Calculated properties

## Be2Si2AsP3 (space group No. 5)
r2SCANh results
remark: without LO-TO splitting
top zone-centre optical mode: 594 cm^-1

## Zr2Al3 (space group No. 43), (1 3 1) slab
r²SCAN results
surface energy: 1.94 J m-2

## ZnAlPS (space group No. 160)
HSEsol results
V/N: 19.8 Å³/atom

## Ti3GeO8 (space group No. 215)
Boltzmann equation in r2SCAN results
fraction of the phonon thermal conductivity carried by interband tunneling at room temperature (r2SCAN BTE): 29.57 %
ratio of maximum to minimum directional lattice thermal conductivity at room temperature from the Boltzmann transport equation with the r2SCAN functional: 1.00
κ_lat along the lowest-conductivity axis (T = 300 K, r²SCAN): 3.35 W/m-K
⟨Γ/ω⟩ (phonon BTE, r2SCAN, 300 K): 5.36 %
orientation-averaged phonon thermal conductivity at room temperature from r²SCAN Boltzmann transport calculations: 3.35 W/m-K

## GaPO4 (space group F-43m)
GGA-PBEsol results
elastic shear modulus: 27 GPa
Young's modulus: 75 GPa

## BaSn3O4 (space group P-62c)
r²SCAN results
crystallographic density Dx: 5.93 g cm⁻³
decomposition energy ΔEd (compound minus competing phases): 33 meV/atom
crystal binding energy relative to isolated atoms: 4.75 eV atom⁻¹

## Tl2MgF4 (space group No. 139)
r²SCAN results
V/N: 16.3 Å³/atom

## Hf2TaMn3 (space group No. 164), (0001) slab, spin polarisation off
GGA-PBEsol results
surface energy: 2.84 J m-2

## Mn2Ni (space group No. 139)
r²SCAN results
net spin moment: 0.00 μ_B/atom

## CsYZnTe3 (space group No. 63)
strained cells' levels (r2SCAN, without spin-orbit coupling) results
hole deformation potential: 2.2 eV

## NaAu3O4 (space group No. 14)
r2SCANh results
net spin moment: 0.00 μ_B/atom

## Co2FeO4 (space group Imma), (001) surface
r²SCAN results
remark: may be polar
surface energy: 1.38 J m-2

## Li4YP2 (space group No. 166)
r2SCAN+D4 results
elastic shear modulus: 54 GPa
Young's modulus: 124 GPa

## Li7TaO6 (space group R3)
r²SCAN results
crystallographic density Dx: 4.21 g cm⁻³
decomposition energy ΔEd (compound minus competing phases): 36 meV/atom
crystal binding energy relative to isolated atoms: 4.94 eV atom⁻¹

## Y4Zn3In (space group No. 166)
r2SCAN, harmonic results
highest r2SCAN phonon frequency: 188 cm^-1
lowest cell-doubling phonon frequency (r2SCAN, negative if imaginary): 44 cm^-1
first phonon band gap edge ratio from r2SCAN (upper/lower, 1 when there is no gap): 1
RMS displacement of Zn along one axis at 0 K (r2SCAN): 0.0523 Å
average vibrational frequency of Zn (r2SCAN): 105 cm^-1
zinc mean force constant ⟨F⟩ calculated with r2SCAN: 46 N/m

## Ag3VO4 (space group I-42m)
r2SCAN, without spin-orbit coupling, at 300 K results
conduction-band density of states effective mass: 0.68 m_0
hole density-of-states effective mass: 4.43 m_0